compound & space group & system & theory & calculated bandgap [eV] \\
\hline
Ge$_3$Te$_4$ & R$\bar{3}$m & - & r²SCAN+rVV10 & 0.00 \\
Sn$_3$Si$_2$ & R3m & +1.6% uniaxial deformation along [11$\bar{2}$0] & N12 & 0.00 \\
Zr$_2$S$_3$Se & - & free-standing 2D crystal & hybrid DFT (HSE06) & 1.64 \\
NpAsS & P4/nmm & +1.5% biaxial strain in the (001) plane, other dimensions held & r²SCAN+SOC & 0.00 \\
CaPdZnGa$_2$ & I$\bar{4}$m2 & 2.5 GPa & mTASK & 0.00 \\
CH4N2Se & Pmc21 & +5.4% shear strain between [100] and [001] & rVV10 & 2.60 \\
SnSiMn$_6$Ge$_4$ & P6/mmm & - & DFT-PBEsol & 0.00 \\
InB$_3$N$_2$P$_2$ & Pmm2 & +3% (010) biaxial strain, out-of-plane dimension fixed & HSEsol & 0.67 \\